Calculated properties

formula & symmetry & functional & Debye temperature derived from elastic moduli [K] \\
\hline
Hf2ZrRh & P4/mmm, #123 & hybrid DFT (HSE06) & 275.8 \\
NbZn2 & P6/mmm & DFT (PBEsol) & 462.6 \\
LaAlO3 & Imma, #74 & DFT (PBEsol) & 579.5 \\
ScAl2Si & I-4m2, #119 & DFT (PBEsol) & 635.9 \\
PtPd2Ga & P4/mmm, #123 & DFT (PBEsol) & 298.4 \\
RbAcS2 & P6_3/mmc, #194 & hybrid DFT (HSE06) & 209.7 \\
RbPBr6 & C2/m, #12 & DFT (PBEsol) & 103.2 \\
Cd4Zn3S7 & R3m, #160 & DFT (PBEsol) & 260.7 \\
PdTeSe4 & P2/m & PET-OMAD-S (machine-learned potential) & 183.2 \\
Cd5HgTe6 & P31m, #157 & DFT (PBEsol) & 153.4 \\
SrTa2S6 & P-31m, #162 & DFT (PBEsol) & 190.8 \\
NaAlS2 & C2/c, #15 & DFT (PBEsol) & 312.9 \\
Cd3Mg2SeTe4 & R3m & DFT (PBEsol) & 169.9 \\
BiGaO2S & P4mm, #99 & vdW-DF2 & 299.0 \\
HgZn3S2Se2 & P3m1, #156 & DFT (PBEsol) & 248.9 \\
CsRbIn2I6 & Cm, #8 & DFT (PBEsol) & 60.08 \\